DFT results

compound & space group & system & functional & remark & result \\
\hline
neutral aqueous hydrolysis of the Si–N linkage in a Si(OSiH$_3$)$_2$(NH$_2$)-NHSiH$_3$ cluster representing silicon oxynitride & - & neat H₂O, associative path, 3 added explicit H₂O & ωB97M-V/SMD//B3LYP-D4 & this method missed its lab check; ωB97M-V's Si-N barriers are far below those from measured etch rates & gas-phase electronic part of the Gibbs energy barrier at 25 °C 32.3 kJ/mol; continuum solvation part of the Gibbs energy barrier at 25 °C -10.7 kJ/mol; zero-point part of the Gibbs energy barrier at 25 °C 6.6 kJ/mol; thermal enthalpy part of the Gibbs energy barrier at 25 °C -9.6 kJ/mol; entropic (-TΔS) part of the Gibbs energy barrier at 25 °C 68.2 kJ/mol \\
I41/amd TiO$_2$ (anatase) as a freestanding (112) slab 6 cation layers thick & - & both in-plane lattice parameters strained by -2%, bare faces & one-shot HSE06 on r2SCAN+rVV10 orbitals and geometries & not checked against measurements & surface energy (mean of both faces, relative to the equally strained crystal) 0.93 J/m² \\
monoclinic (P21/c) HfO2 with Lu on 3.12% of the cation sites and Ta on 3.12% of the cation sites & - & stress-free, one quasi-random Hf30LuTaO64 cell & DFT-LDA & - & mean static permittivity (at fixed strain) 17.6; lowest principal static permittivity (at fixed strain) 14.3; middle principal static permittivity (at fixed strain) 18.3; highest principal static permittivity (at fixed strain) 20.3 \\
amorphous Al2O3 with 7.2 OH per nm² & - & reaction O-H* + Mo(NMe2)4 → O-Mo(NMe2)3* + HNMe2 (Mo(NMe2)4 = tetrakis(dimethylamido)molybdenum) at a full inhibitor layer of (dimethylamino)trimethylsilane (bound by SiMe3(NMe2) + H* → SiC3H9* + C2H7N; 2.7 per nm²), less one molecule per cell,, 1.11 nm² cell, gas at 10 Pa & transition-state theory on optB88-vdW//r2SCAN+rVV10 & not checked against measurements; its electronic state is in doubt; one patch of a glass that a learned potential made; the slab has a lower form; with estimated vibrations & log10 of the net rate per site in s⁻¹, ignoring competing reactions (150 °C) -4.6; log10 of the net rate per site in s⁻¹, ignoring competing reactions (250 °C) -4.6; log10 of the net rate per site in s⁻¹, ignoring competing reactions (350 °C) -4.5 \\
gaseous HfF4(OMe2)⁺ & - & doublet, in loosely held pieces, cation of: (dimethyl ether)tetrafluorohafnium & ωB97X-D3(BJ) & - & Hirshfeld charge on the Hf atom 1.10 e; least positive Hirshfeld charge on one F atom -0.26 e; most positive Hirshfeld charge on one F atom -0.24 e; Hirshfeld spin population on the Hf atom 0.00; Hirshfeld spin population on each F atom 0.00 \\
O diffusion from a deeper to a shallower site at Al/Co-terminated CoAl(110) & - & 7 O adatoms per cell (10.3 nm⁻²), the most weakly bound one resurfacing from its preferred site at most 2.15 Å deep to its preferred surface site while the rest remain adsorbed & RPBE on rescaled rev-vdW-DF2 geometries & not checked against measurements; metastable, as a structure with another adatom moved lies lower; magnetic, but relaxed without spin & overall barrier (without zero-point energy) 0.00 eV \\
MoO$_2$(NH$_2$) adsorbate on the mixed molybdenum/nitrogen termination of beta-Mo$_2$N(001) & - & - & optB88-vdW//rev-vdW-DF2 & the same calculation in rev-vdW-DF2 missed its lab check & formation energy (against Mo(s), NH3(g), H2O(g) and H2(g)) -3.37 eV \\
clean (111) facet of Cu & - & reaction HfCp(NMe2)3 → Hf(C5H5)(NMe2)2* + NMe2* (HfCp(NMe2)3 = (cyclopentadienyl)tris(dimethylamido)hafnium) at a full inhibitor layer of 1-octanethiol (bound by OctSH → C8H17S* + ½ H2; 6.1 per nm²), A = 1.48 nm², P = 10 Pa & transition-state theory on optB88-vdW//r2SCAN+rVV10 & not checked against measurements; a surface atom is drawn up, over an unknown barrier; from a constrained structure, not a true saddle; its electronic state is in doubt; with estimated vibrations & Arrhenius activation energy of the reaction from the adsorbed state (250 °C) 4.21 eV; log10 of the rate constant of the reaction from the adsorbed state in s⁻¹ (250 °C) -30.8; log10 of the reaction probability per collision (250 °C) -44.1 \\
pseudomorphic Pd/Ti(0001) & - & - & DFT (PBEsol) & the same calculation in r2SCAN+rVV10 missed its lab check on wetting; the slab's magnetism may be an artefact & energy per atom to add monolayer 1 from the unstrained bulk metal (negative if it wets) -1.23 eV; energy per atom to add monolayer 2 from the unstrained bulk metal 0.33 eV; energy per atom to add monolayer 3 from the unstrained bulk metal 0.15 eV; change in surface energy from the first monolayer, against the bulk metal -2.71 J/m²; binding energy per atom of the first monolayer against free atoms (positive if bound) 5.68 eV; energy per atom to bury the first monolayer under the substrate's top layer 0.54 eV \\
bare Pt(111) & - & dicarbonyl(cyclopentadienyl)(ethyl)ruthenium adsorbed, 1.07 nm² cell & r2SCAN+rVV10 & its electronic state is in doubt & shortest distance from the molecule's C to the surface's Pt 1.98 Å; shortest distance from the molecule's Ru to the surface's Pt 2.93 Å; elongation of the molecule's most stretched Ru-C bond on adsorption 10 %; net Bader charge of the adsorbed molecule 0.19 e \\
SrTiO$_3$ (perovskite, 4 f.u. cell, 1 Sc in place of Ti, 1 F in place of O) & - & lowest-energy configuration found, zero stress, space group P1, pseudocubic axes with a ≤ b ≤ c & r2SCAN+rVV10 & not checked against measurements; functionals disagree on how polar it is; the cell is polar, so this may be a frozen ferroelectric's response; omits the quantum motion that keeps real SrTiO3 non-polar; includes local shifts around the defects & ionic polarization from formal charges 4.6 μC/cm² \\
Rh & Fm-3m, no. 225 & nickel replacing rhodium at the pure edge (1/2)⟨110⟩ dislocation, slip vector 1/2⟨110⟩ on (111), line sense along ⟨112⟩, one defect per 9.3 Å of dislocation length & DFT (PBEsol) & - & distance from Ni to its nearest atom (at the core) 2.49 Å; Löwdin charge of Ni (at the core) 0.41 e; distance of its best site from the core's centre 4.1 Å; excess Voronoi volume of its best site in the clean core -2.3 % \\